compound, symmetry, system, functional, remark, result
monoclinic ZrO2, P21/c, "Cl on O's site next to Nb on Zr's site, charge +1, spin 1/2, on the O site with 3 Zr at a mean 2.09 Å, about C1 symmetry, nucleus: Cl with 1 Nb at 2.37 Å, 2 Zr at 2.45 to 2.62 Å and 3 O at 2.63 to 2.70 Å, part of the defect, 2.37 Å from the atom with the most spin", DD-PBE0 on HSE06 geometries, "the sign means little, as η is near 1", ³⁵Cl quadrupole coupling constant -13.0 MHz
α-Al₂O₃, R3̄c, "Zr dopant on an Al site next to a Cl dopant on an O site, charge 0, spin 1, about C1 symmetry, nucleus: Cl with 3 Al at 2.11 to 2.26 Å and 1 Zr at 2.35 Å, part of the defect, 2.35 Å from the atom with the most spin", DD-PBE0 on HSE06 geometries, the ground state is unsure, ³⁵Cl quadrupole coupling constant 16.7 MHz; Voronoi spin population of the atom 0.125 electrons